rev-vdW-DF2 run on the reaction CH3CH2I* → C2H5* + I* on Ir(111) precovered with 1.9 hfac per nm², 1.61 nm² cell, hfac: hexafluoroacetylacetonate (remark: further bonds break past the saddle) finished: stretched C-I bond length in the TS geometry (bond breaking) = 2.74 Å, absolute value of the transition-state imaginary frequency, frozen slab = 128 cm-1, Q_ads^TS (Bader, net) = 0.40 e, change in forward activation energy on including zero-point energy = -0.14 eV